Calculations on 4H-SiC (P63mc) (+1.2% shear strain between [11-20] and [1-100]) with DFT-PBEsol yield a mean distance to the nearest neighbour of 1.882 Å, a shortest distance from C to its first shell of neighbours of 1.881 Å and a longest distance from C to its first shell of neighbours of 1.896 Å.